crystal & symmetry & method & remark & result \\
\hline
tetragonal ZnMg4S4Te & I-4 & r²SCAN & doubtful & directional harmonic mean hole mass ⟨1/m_h*⟩⁻¹ 0.799 m₀ \\
LiAg & Fd-3m & rSCAN & - & density of states N(E) averaged over approximately E_F ± 0.2 eV 0.315 states/eV per atom \\
LiCdGaTe3 & Cm & HSE & - & theoretical band gap E_g 1.7 eV \\
monoclinic HgCdBeTe3 & Cm & r²SCAN & - & lowest zone-centre optic mode frequency (negative when imaginary) 28.64 cm-1; average lattice thermal conductivity at 300 K 1.936 W m-1 K-1; orientation-averaged phonon thermal conductivity at 300 K for isotopically pure material 1.950 W m-1 K-1 \\
rhombohedral ReSrF6 & R-3 & optB88-vdW & - & net spin moment 0.4 μB per atom \\
rhombohedral WNi3TiHf & R3m & vdW-DF2 & doubtful: it includes the strain energy of another functional's geometry & formation enthalpy -0.2 eV/atom \\
tetragonal Sn2NiOsNb2 & I-42d & GGA-PBEsol & - & C33 269.2 GPa; C44 73.07 GPa; Poisson's ratio (Hill) 0.310; polycrystalline longitudinal elastic wave velocity v_l 5.188 km s⁻¹; polycrystalline transverse sound velocity 2.723 km s⁻¹; Debye characteristic temperature from elastic data 342.2 K \\
trigonal HgPbMg2Te4 & P3m1 & HSE & - & theoretical band gap E_g 1.3 eV \\